At the HSE06 level, the (10-10) surface of Nb2Ni3Si (space group P6_3/mmc) (8.3 Å slab) shows an average DOS within approximately ±0.2 eV of the Fermi level of 0.709 states/eV per atom.
According to HISS+SOC, the (100) surface of YRh2B2C (space group I4/mmm) (5.6 Å film) has an average DOS within approximately ±0.2 eV of the Fermi level of 0.217 states/eV per atom.
According to mBEEF, the (110) surface of NbAu (space group P4/mmm) (6.0 Å slab) has an average DOS within approximately ±0.2 eV of the Fermi level of 0.950 states/eV per atom.
According to HSE12s, the (110) surface of MgAu2Bi (space group P4/mmm) (7.3 Å slab) has an average DOS within approximately ±0.2 eV of the Fermi level of 0.346 states/eV per atom.
At the r²SCAN+SOC level, Ta2NbW5 (space group I4/mmm) shows an average DOS within approximately ±0.2 eV of the Fermi level of 0.429 states/eV per atom.
At the r2SCAN level, YGe (space group Pnma) shows an average DOS within approximately ±0.2 eV of the Fermi level of 0.421 states/eV per atom.
According to WC, the (100) surface of Ga2Sn2Bi (space group I4/mmm) (7.7 Å slab) (remark: doubtful) has an average DOS within approximately ±0.2 eV of the Fermi level of 0.370 states/eV per atom.
According to HSE06, the (001) surface of ZrPtPd2 (space group Cmcm) (6.9 Å film) has an average DOS within approximately ±0.2 eV of the Fermi level of 0.237 states/eV per atom.
According to r2SCAN, the (11-20) surface of HfTaNb2C4 (space group R3m) (6.3 Å slab) has an average DOS within approximately ±0.2 eV of the Fermi level of 0.391 states/eV per atom.
According to rev-vdW-DF2, a freestanding sheet of Mo2ReS4Se2 (space group Cm) (1-layer) has an average DOS within approximately ±0.2 eV of the Fermi level of 0.776 states/eV per atom.
At the rev-vdW-DF2 level, IrZn2Ge (space group P63/mmc) shows an average DOS within approximately ±0.2 eV of the Fermi level of 0.202 states/eV per atom.
At the PBEsol level, the (001) surface of UPt (space group Cmcm) (7.9 Å slab) shows an average DOS within approximately ±0.2 eV of the Fermi level of 2.523 states/eV per atom, an electron spin polarization in an energy window around E_F of 50.02 % and a maximum local spin moment of 1.655 μB.